monoclinic Cd2BaK2Te4 (space group C2/m, #12), (010)-oriented surface, d_slab = 6.9 Å by HSE (remark: doubtful: it includes the strain energy of another functional's geometry) => γ_surf 0.43 J/m^2
Heusler Ni2MnSn (space group Fm-3m), (110) surface, 6.3 Å film by r²SCAN (remark: doubtful: it includes the strain energy of another functional's geometry) => γ_surf 1.30 J/m^2
monoclinic Ni2Ge3O8 (space group C2/m, #12), (110)-oriented surface, d_slab = 4.9 Å by CHGNet 0.3.0 (machine-learned potential) => γ_surf 0.86 J/m^2
tetragonal Ag3Au4Pd (space group I4/mmm, #139), (100)-oriented surface, d_slab = 4.0 Å by r2SCAN+SOC (remark: doubtful: it includes the strain energy of another functional's geometry) => γ_surf 1.19 J/m^2
tetragonal Au3Ni4 (space group I4/mmm, #139), (101)-oriented surface, d_slab = 8.2 Å by r2SCAN+rVV10 (remark: doubtful: it includes the strain energy of another functional's geometry) => γ_surf 1.83 J/m^2
monoclinic Zn4Ba3Ge2 (space group C2/m, #12), (110)-oriented surface, d_slab = 4.1 Å by r²SCAN => γ_surf 0.60 J/m^2
orthorhombic Al4Au3Ca2Si2 (space group Cmmm, #65), (110)-oriented surface, d_slab = 8.1 Å by MACE-MPA-0 (machine-learned potential) => γ_surf 0.95 J/m^2
rhombohedral Sn4CuNi2 (space group R-3m, #166), (10-11)-oriented surface, d_slab = 10.7 Å by GGA-PBEsol => γ_surf 0.95 J/m^2
Al3BNP3 (space group Cm), (010) surface, 8.7 Å film by PET-OMAD-S+D3(BJ) (machine-learned potential) => γ_surf 0.97 J/m^2
rhombohedral ZrTi2CrN4 (space group R3m, #160), (11-20)-oriented surface, d_slab = 4.6 Å by r²SCAN (remark: doubtful) => γ_surf 2.76 J/m^2
tetragonal RbCsH2Cl4 (space group I422, #97), (100)-oriented surface, d_slab = 3.6 Å by LDA (remark: doubtful: it includes the strain energy of another functional's geometry) => γ_surf 0.16 J/m^2
W5Mo3 (space group P4/mmm), (110) surface, 6.7 Å film by HSE12s (remark: doubtful: it includes the strain energy of another functional's geometry) => γ_surf 3.77 J/m^2
orthorhombic TlAg2AsS4 (space group I222, #23), (010)-oriented surface, d_slab = 6.8 Å by MACE-MPA-0 (machine-learned potential) => γ_surf 0.12 J/m^2
orthorhombic Mo2WGe6 (space group Immm, #71), (010)-oriented surface, d_slab = 16.4 Å by HSE (remark: doubtful: it includes the strain energy of another functional's geometry) => γ_surf 1.82 J/m^2
orthorhombic LaBaNO (space group Pca21, #29), (100)-oriented surface, d_slab = 11.1 Å by rVV10 (remark: doubtful: it includes the strain energy of another functional's geometry) => γ_surf 0.79 J/m^2
tetragonal CuAg7 (space group P4/mmm, #123), (110)-oriented surface, d_slab = 10.1 Å by r²SCAN => γ_surf 1.03 J/m^2